Sc4NbC4Br (R-3m) by r²SCAN => volume 14.0 Å³/atom
ZrCu2Si2 (I4/mmm) by r²SCAN => density 6.40 g/cm³, energy above competing phases -15 meV/atom, cohesive energy 5.06 eV/atom, states at Fermi level 0.20 per eV per atom
TiAg6Al2 (I4/mmm) by r²SCAN => density 8.26 g/cm³, energy above competing phases 32 meV/atom, cohesive energy 3.36 eV/atom, states at Fermi level 0.34 per eV per atom
NaAgF2 (R-3m) by r²SCAN+rVV10 => shear modulus 13 GPa, Young's modulus 37 GPa
SbAsSeS2 (P21/c) by evGW0 from r²SCAN => least direct gap by evGW0 2.81 eV
GdMoN3(110) surface (C2/c) by r²SCAN => surface energy 1.06 J/m2
double perovskite Ca2GaTaO6, neutral O monovacancy by r²SCAN => change of the net moment by a vacancy 0.00 μB
MgZr4O9(311) surface (C2/m) by r²SCAN => surface energy 1.08 J/m2
LuCuHfS4 (P4122) by HSE06 => calculated band gap 1.09 eV
VW(010) surface (Cmmm) by r²SCAN => work function 4.87 eV
CaAu (Pnma), (101) surface by r²SCAN => work function 2.56 eV
LaHf2NbN4 (R-3m) by PBEsol => energy of formation -1.62 eV/atom